First-principles data

- Ge2Zr3 (P4/mbm): DFT (r2SCAN) mean Bader basin volume (Zr) 17.1 Å³, mean Bader basin volume (Ge) 23.1 Å³
- SbScTeY (R3m): r2SCAN+rVV10 mean Bader basin volume (Y) 18.4 Å³, mean Bader basin volume (Sc) 12.2 Å³, mean Bader basin volume (Sb) 39.2 Å³, mean Bader basin volume (Te) 39.9 Å³
- Ra3NBr3 (C2/m): r2SCAN+rVV10 mean Bader basin volume (Ra) 35.4 Å³, mean Bader basin volume (N) 22.9 Å³, mean Bader basin volume (Br) 45.0 Å³
- Hf3Rh4Ti (P4/mmm): DFT (r2SCAN) mean Bader basin volume (Hf) 13.3 Å³, mean Bader basin volume (Ti) 9.7 Å³, mean Bader basin volume (Rh) 20.8 Å³